Simulation summary

RPBE+D3 predicts that CaCdZn2Br8 (calcium cadmium zinc bromide) [P-1] (remark: doubtful: it includes the strain energy of another functional's geometry) has an energy of mixing from CdZnBr4 and CaZnBr4 in the C2/m structure of -2.543 meV/atom.